Task: estimate the r2SCAN ΔSCF on r2SCAN+rVV10 geometries result for a surface Ge atom (bonded to 3 Ge, and to N of the adsorbate; 1.8 Å below the adsorbate-free surface's top heavy atom) beside reacted Hf(NMe2)4 (turned into C8H24ClHfN4 (with Cl from the slab, on Ge)) on Cl/Ge(100)-(2×1) (1 ML, one Cl per dimer atom) (coverage 0.78 per nm²) (remark: its lab check passed, but had no case like this; a 3p hole stands in for the 3d one; other products may be lower).
Answer: initial-state part of the Ge 3d5/2 shift (relative to the substrate's own line) 0.28 eV